{"formula": "the reaction cyclo[C(CHCH3)CHCHCHCH]* + O* → cyclo[C(CHCH2)CHCHCHCH]* + OH* on Ru(0001)", "xc": "harmonic transition-state theory on rev-vdW-DF2", "remark": "this method missed its lab check on barriers", "log10 of the forward reaction rate per site in s⁻¹ at unit coverages and 200 °C": -1.6, "log10 of the forward reaction rate per site in s⁻¹ at unit coverages and 300 °C": 0.9, "log10 of the forward reaction rate per site in s⁻¹ at unit coverages and 400 °C": 2.7, "log10 of the reverse rate coefficient in s⁻¹ per surface site at 300 °C, for unit coverages of the reacting species": 3.3}